Computed values

| compound | case | method | remark | result |
|---|---|---|---|---|
| free-standing (110) slab of polar orthorhombic (Pca21) Hf0.5Zr0.5O2 with 8 cation layers | polar axis: c, ordering: alternate Hf and Zr planes, adsorbate loading per face: 1 H2O per 37 Å² | r2SCAN+rVV10 | not checked against measurements | mean bond length in cation layer 1 (counted from the surface, mean of both faces) 2.094 Å; mean bond length in cation layer 2 (counted from the surface, mean of both faces) 2.132 Å; mean bond length in cation layer 3 (counted from the surface, mean of both faces) 2.134 Å; mean bond length in cation layer 4 (counted from the surface, mean of both faces) 2.138 Å |
| free-standing (111) slab of polar orthorhombic (Pca21) HfO2 with 8 cation layers | polar axis: c, in-plane lattice: relaxed, reference area: as cut, adsorbates: none | r2SCAN+rVV10 | not checked against measurements | mean bond length in cation layer 1 (counted from the polarization's positive face) 2.105 Å; mean bond length in cation layer 2 (counted from the polarization's positive face) 2.118 Å; mean bond length in cation layer 3 (counted from the polarization's positive face) 2.120 Å; mean bond length in cation layer 4 (counted from the polarization's positive face) 2.119 Å; mean bond length in cation layer 5 (counted from the polarization's positive face) 2.119 Å; mean bond length in cation layer 6 (counted from the polarization's positive face) 2.118 Å |
| free-standing (111) slab of polar orthorhombic (Pca21) ZrO2 with 5 cation layers | polar c axis, 1 O replaced by N on the positive surface and as many H⁺ adsorbed on the negative surface per 46 Å² cell | r2SCAN+rVV10 | not checked against measurements | mean bond length in cation layer 1 (counted from the polarization's positive face) 2.122 Å; mean bond length in cation layer 2 (counted from the polarization's positive face) 2.158 Å; mean bond length in cation layer 3 (counted from the polarization's positive face) 2.146 Å; mean bond length in cation layer 4 (counted from the polarization's positive face) 2.147 Å; mean bond length in cation layer 5 (counted from the polarization's positive face) 2.125 Å |